Calculated properties

crystal & case & method & remark & dissociation energy at 0 K [eV] \\
\hline
gas-phase elimination of the CF$_{3}$⁻ anion from Zr(CF$_{3}$)Cl$_{3}$⁻ to leave ZrCl$_{3}$ & - & ωB97M-V//ωB97X-D3(BJ) & not checked against measurements & 3.10 \\
the gas-phase dissociation PMe2(OSiMe3)⁺ → PMe(OSiMe3) + CH3⁺ & - & ωB97M-V//ωB97X-D3(BJ) & not checked against measurements & 5.40 \\
gas-phase reaction SbOCl$_{2}$⁻ → SbOCl⁻ + Cl & - & ωB97M-V//ωB97X-D3(BJ) & not checked against measurements & 3.88 \\
gas-phase dissociation SnH(OMe)3⁺ → Sn(OMe)3⁺ + H & - & ωB97M-V//ωB97X-D3(BJ) & not checked against measurements & 1.44 \\
F⁺ elimination from CH$_{3}$CHF$_{2}$⁺ in vacuum to yield CH$_{3}$CHF & parent molecule: 1,1-difluoroethane & ωB97M-V//ωB97X-D3(BJ) & not checked against measurements & 11.08 \\
the gas-phase dissociation CHF2CF2⁻ → CHF2CF + F⁻ & parent molecule: 1,1,2,2-tetrafluoroethyl radical & ωB97M-V//ωB97X-D3(BJ) & not checked against measurements & 3.04 \\
the gas-phase dissociation SiEt(OMe)⁻ → Si(OMe)⁻ + C2H5 & - & ωB97M-V//ωB97X-D3(BJ) & not checked against measurements & 2.73 \\
the gas-phase dissociation MoCpH⁻ → MoCp + H⁻ & - & ωB97M-V//ωB97X-D3(BJ) & not checked against measurements & 3.20 \\
gas-phase cleavage of the parent ion WOCl$_{3}$⁺ into the fragment ion WOCl$_{2}$⁺ and atomic Cl & - & ωB97M-V//ωB97X-D3(BJ) & not checked against measurements & 4.37 \\
gas-phase dissociation TaF4(NHtBu)⁻ → TaF3(NHtBu)⁻ + F & - & ωB97M-V//ωB97X-D3(BJ) & not checked against measurements & 5.64 \\
gas-phase dissociation Nb(NtBu)Cl3⁻ → Nb(NtBu)Cl2 + Cl⁻ & - & ωB97M-V//ωB97X-D3(BJ) & not checked against measurements & 2.71 \\
gas-phase dissociation TaCl3(OEt)⁻ → TaCl3 + OEt⁻ & - & ωB97M-V//ωB97X-D3(BJ) & not checked against measurements; spin-contaminated; a ground state's spin is unsure & 4.48 \\
gas-phase dissociation RuCp(CO)⁻ → Ru(CO) + Cp⁻ & - & ωB97M-V//ωB97X-D3(BJ) & not checked against measurements & 2.87 \\
gas-phase dissociation AlMe(NEt2)⁺ → AlMe⁺ + NEt2 & - & ωB97M-V//ωB97X-D3(BJ) & not checked against measurements & 4.35 \\
gas-phase cleavage of the parent ion HfF(OH)$_{3}$⁺ into the fragment ion Hf(OH)$_{3}$⁺ and atomic F & - & ωB97M-V//ωB97X-D3(BJ) & not checked against measurements & 2.38 \\
gas-phase dissociation InEtCl2⁺ → InEtCl⁺ + Cl & - & ωB97M-V//ωB97X-D3(BJ) & not checked against measurements & 1.44 \\
gas-phase dissociation GaCl3(AsH3)⁺ (in loosely held pieces) → GaCl2(AsH3)⁺ + Cl & - & ωB97M-V//ωB97X-D3(BJ) & not checked against measurements; DFT may falsely share the charge between the ion's pieces & 1.47 \\
gas-phase dissociation SnHEt3⁻ → SnEt3⁻ + H & - & ωB97M-V//ωB97X-D3(BJ) & not checked against measurements; the ion is at best metastable & 0.91 \\
removal of one neutral chlorine atom from AlCl(PH3)⁺ in vacuum to leave Al(PH3)⁺ & - & ωB97M-V//ωB97X-D3(BJ) & not checked against measurements & 2.58 \\
loss of neutral CO from AgCl(CO)⁻ to form AgCl⁻ in the gas phase & - & ωB97M-V//ωB97X-D3(BJ) & not checked against measurements & 0.42 \\
the gas-phase dissociation CF3CN⁻ → CF2CN + F⁻ & parent molecule: trifluoroacetonitrile & ωB97M-V//ωB97X-D3(BJ) & not checked against measurements & 1.77 \\
gas-phase dissociation Me2NNH2⁺ → NMe2 + NH2⁺ & parent molecule: 1,1-dimethylhydrazine & ωB97M-V//ωB97X-D3(BJ) & not checked against measurements & 6.53 \\
gas-phase dissociation MoCp(allyl)(CO)⁻ → Mo(allyl)(CO)⁻ + Cp & - & ωB97M-V//ωB97X-D3(BJ) & not checked against measurements; a ground state's spin is unsure & 5.05 \\
loss of neutral C$_{2}$F from C$_{3}$F$_{3}$⁻ to form CF$_{2}$⁻ in the gas phase & parent molecule: trifluoropropargyl radical & ωB97M-V//ωB97X-D3(BJ) & not checked against measurements & 5.92 \\